DFT results

Formula & Symmetry & System & Theory & Remark & Result \\
\hline
BaSiO3 & R-3m & - & DFT-HSE06 & - & computed smallest valence-to-conduction band separation at the same k-point 5.59 eV; computed E$_{gap}$ with SO coupling 5.32 eV \\
ScPtSi2 & Pnma & - & phonons alone in r2SCAN, at 300 K & - & r2SCAN electron mean free path at 300 K 4.7 nm \\
PdV2O6 & P-1 & temperature: 300 & r2SCAN+U & - & c-axis lattice thermal conductivity at 300 K from the Boltzmann transport equation with r2SCAN+U 7.32 W/m·K \\
Hf$_{2}$Se$_{3}$ & Cc, no. 9 & (010) slab & r2SCAN+rVV10 & - & work function 4.34 eV \\
CaGaP & Cmcm & temperature: 300 & DFT-r2SCAN & without scattering by electrons; metallic, and in good metals electrons carry most of the heat; the lattice part leaves out scattering by electrons, so may be too high & largest principal value of the r2SCAN BTE lattice thermal conductivity tensor at 300 K 8.61 W/m·K; Tr(κ$_{L}$)/3 of the isotopically pure material at 300 K (BTE, r2SCAN functional) 7.54 W/m·K; κ$_{lat}$ along the a axis at 300 K from the phonon Boltzmann equation in r2SCAN 8.36 W/m·K; b-axis κ$_{l}$ at T = 300 K obtained by solving the BTE with the r²SCAN functional 5.28 W/m·K; r2SCAN BTE lattice thermal conductivity along c at 300 K 8.61 W/m·K \\
Nd$_{4}$InTe$_{3}$ & I4/mmm, no. 139 & (100) slab & DFT-r2SCAN & - & work function 3.25 eV \\
Sc$_{2}$SbTe & R-3m, no. 166 & - & DFT-r2SCAN & - & modulus of rigidity 40 GPa; modulus of elasticity in tension 101 GPa \\
AgTe$_{5}$ & Cmcm, no. 63 & (100) slab & r2SCAN+rVV10 & - & surface energy per unit area 0.36 J m-2 \\
Ag$_{2}$HgO$_{2}$ & P4$_{3}$2$_{1}$2, no. 96 & (210) slab & DFT-r2SCAN & - & VBM depth below vacuum 5.47 eV \\
ordered Hf$_{0.5}$Zr$_{0.5}$O$_{2}$ & P-4m2, no. 115 & - & an optimally tuned hybrid with spin-orbit coupling & - & computed bandgap energy 6.53 eV \\
ZrMn$_{6}$Ga$_{2}$Sn$_{4}$ & P6/mmm, no. 191 & - & DFT-r2SCAN & - & maximum local magnetic moment 3.63 Bohr magnetons; spontaneous magnetization 0.00 T; magnitude of the spin polarization at the Fermi level 0.00 %; FM stabilisation energy against the most favourable competing order -16 meV per magnetic atom \\
CaGeN2 & I-42d & - & DFT-HSE06 & - & computed smallest valence-to-conduction band separation at the same k-point 4.03 eV; computed E$_{gap}$ with SO coupling 4.03 eV \\